DFT results

At the LDA level, Al2CO in R-3m shows a harmonic mean of the directional hole effective masses of 0.650 mₑ. According to GGA-PBEsol, cubic Cd₄SnSiO₈ in F-43m (remark: doubtful) has a harmonic mean of the directional hole effective masses of 1.275 mₑ. According to GGA-PBEsol, trigonal Fr₂CaZnI₆ in P-3m1 has a harmonic mean of the directional hole effective masses of 0.915 mₑ, a G_H of 3.06 GPa, an aggregate Young's modulus Y (VRH) of 8.44 GPa, an elastic modulus C11 of 22.85 GPa and an elastic modulus C12 of 8.85 GPa. At the GLLB-SC level, tetragonal CaMgSe₂ in P4/mmm shows a harmonic mean of the directional hole effective masses of 0.437 mₑ. According to HSE06, monoclinic BaSr₂Zn₃O₆ in C2 has a harmonic mean of the directional hole effective masses of 1.898 mₑ, a G_H of 35.45 GPa, an aggregate Young's modulus Y (VRH) of 94.71 GPa, a maximum zone-centre vibrational frequency of the computational cell of 634.6 1/cm, a mixing energy relative to BaZnO₂ and SrZnO₂ in the P3121 structure of 1.350 meV per atom and a Poisson's ratio (Voigt–Reuss–Hill average) of 0.336. At the AM05 level, rhombohedral Ba₂SrV₂O₈ in R-3m shows a harmonic mean of the directional hole effective masses of 2.490 mₑ and a maximum zone-centre vibrational frequency of the computational cell of 890.5 1/cm. At the MGGAC level, Sc2SrSnO6 in R3 (remark: doubtful) shows a harmonic mean of the directional hole effective masses of 2.522 mₑ. According to r²SCAN, hexagonal CsNaTe in P-6m2 has a harmonic mean of the directional hole effective masses of 0.779 mₑ.